amorphous oxide of Ga and Zn in the atomic ratio 1:5, H atom (neighbours Zn at 1.69 Å (which has 3 O), Zn at 1.70 Å (4 O); nearest O at 2.44 and 2.62 Å) at interstitial H (charge 0; as H on metal; nearest metals Zn at 1.7 Å, Zn at 1.7 Å, Ga at 2.9 Å, Zn at 3.0 Å and Zn at 3.1 Å) / DFT-r2SCAN (remark: a learned potential made the glass; the structure isn't a minimum in HSE06; this form is never the stable one in HSE06) / atomic s spin population ρ_s in the PAW sphere: 0.095 electrons
oxygen vacancy in amorphous In–Ga–Zn–O (In:Ga:Zn = 4:1:1), sample #1 (174 atoms), Fermi level at the CBM, relative to ½O2 / DD-PBE0 (remark: a learned potential made the glass; not checked against measurements; the highest saddle's energy is only estimated) / E_f + E_m (lowest formation energy, long-range migration barrier), q = +2: 3.25 eV